HSE06 with spin–orbit coupling run on cadmium(II) selenide [#186] finished: n_i at 900 K = 3.1e+15 per cm³